{"formula": "CuScP2Se6 monolayer with the CuInP2S6 prototype structure", "case": "saddle point of whole-cell coherent switching, frozen lattice", "xc": "r²SCAN+rVV10", "remark": "not checked against measurements", "shortest Sc-Se bond distance (Sc coordination number 6) [angstrom]": 2.69, "distance from 6-coordinate Sc to its farthest Se neighbor [angstrom]": 2.77, "shortest Cu-Se bond distance (Cu coordination number 6) [angstrom]": 2.43, "distance from 6-coordinate Cu to its farthest Se neighbor [angstrom]": 3.28}